First-principles data

A Cl atom (bonded to Al, and to Al of the surface; one of 3 alike) of intact adsorbed AlCl3 on bare, unpassivated (0001) surface of the α polymorph of Al₂O₃ (at a coverage of 0.73/nm²) was studied in HSE06 ΔSCF on r2SCAN+rVV10 geometries (remark: not checked against measurements), where its Cl 2p3/2 CLS vs. Al-bonded Cl in gas-phase AlCl₃ equals -1.47 eV.